C16H14CdN6 in P21/c
functional: r²SCAN+rVV10
formation energy per atom: 0.0 eV/atom

YMn6Al6 in Imm2
functional: DFT-r2SCAN
formation energy per atom: -0.3 eV/atom

AlCo$_{2}$B$_{2}$ in Cmmm, orthorhombic
functional: DFT-r2SCAN
formation energy per atom: -0.3 eV/atom

Pt$_{8}$LaSrB$_{2}$ in P6/mmm, hexagonal
functional: DFT-r2SCAN
formation energy per atom: -0.8 eV/atom

GaZr$_{3}$O in Cmcm, orthorhombic
functional: DFT-r2SCAN
formation energy per atom: -1.5 eV/atom

Au$_{3}$AgCu in C2/m, monoclinic
functional: DFT-r2SCAN
formation energy per atom: 0.0 eV/atom

NbFe3Ni12 in P4/mmm
functional: DFT-r2SCAN
formation energy per atom: -0.1 eV/atom

Bi$_{5}$VZr$_{10}$ in I422, tetragonal
functional: DFT-r2SCAN
formation energy per atom: -0.4 eV/atom

GaSbTe$_{3}$ in P2$_{1}$/m, monoclinic
functional: r²SCAN+rVV10
formation energy per atom: -0.2 eV/atom

Nb$_{2}$AcK$_{2}$O$_{7}$ in I4/mmm, tetragonal
functional: DFT-r2SCAN
formation energy per atom: -3.0 eV/atom

YAsO$_{3}$ in R-3, rhombohedral
functional: r²SCAN+rVV10
formation energy per atom: -2.6 eV/atom

La2NiPdAs2 in P-6m2
functional: DFT-r2SCAN
formation energy per atom: -1.3 eV/atom

AlGa$_{4}$Fe in I4/mcm, tetragonal
functional: DFT-r2SCAN
formation energy per atom: 0.0 eV/atom

GaCu$_{5}$Ni$_{2}$ in Pbam, orthorhombic
functional: DFT-r2SCAN
formation energy per atom: -0.1 eV/atom

CdK$_{3}$F$_{6}$ in P2$_{1}$/c, monoclinic
functional: DFT-r2SCAN
formation energy per atom: -2.5 eV/atom

Nb$_{2}$Ta$_{3}$Ti$_{2}$ in C2/m, monoclinic
functional: DFT-r2SCAN
formation energy per atom: 0.0 eV/atom

InZnYSe$_{3}$ in Pnma, orthorhombic
functional: r²SCAN+rVV10
formation energy per atom: -1.2 eV/atom

GaFe$_{2}$Li$_{3}$O$_{6}$ in P-3m1, trigonal
functional: r²SCAN+U
formation energy per atom: -2.0 eV/atom

LaPt3As in P4/nmm
functional: DFT-r2SCAN
formation energy per atom: -1.0 eV/atom

SmRh3Si2 in P6/mmm
functional: DFT-r2SCAN
formation energy per atom: -1.1 eV/atom

GaPtBa$_{2}$ in P2$_{1}$/m, monoclinic
functional: DFT-r2SCAN
formation energy per atom: -0.7 eV/atom

Ga$_{4}$PdRu$_{3}$ in Pmmm, orthorhombic
functional: DFT-r2SCAN
formation energy per atom: -0.5 eV/atom

Pu$_{2}$Cl$_{8}$F in P-1, triclinic
functional: r²SCAN+rVV10
formation energy per atom: -2.1 eV/atom

W$_{3}$ZrTl$_{2}$O$_{12}$ in R-3m, rhombohedral
functional: DFT-r2SCAN
formation energy per atom: -2.3 eV/atom

Hg5In2Se8 in I-4m2
functional: r²SCAN+rVV10
formation energy per atom: -0.4 eV/atom

Ga$_{2}$Zn$_{17}$ in R-3m, rhombohedral
functional: DFT-r2SCAN
formation energy per atom: 0.1 eV/atom

ZnCo$_{2}$Zr$_{2}$ in P4/mbm, tetragonal
functional: DFT-r2SCAN
formation energy per atom: -0.2 eV/atom

ZnFe$_{3}$Nb$_{2}$ in P6$_{3}$/mmc, hexagonal
functional: DFT-r2SCAN
formation energy per atom: -0.1 eV/atom

AlGaCaSr in Amm2, orthorhombic
functional: DFT-r2SCAN
formation energy per atom: -0.4 eV/atom

HfMn6Si6 in P6/mmm
functional: DFT-r2SCAN
formation energy per atom: -0.4 eV/atom

Mn$_{6}$VTi$_{5}$ in Immm, orthorhombic
functional: DFT-r2SCAN
formation energy per atom: -0.1 eV/atom

In$_{4}$Au$_{3}$AgSr$_{2}$ in P-4m2, tetragonal
functional: DFT-r2SCAN
formation energy per atom: -0.6 eV/atom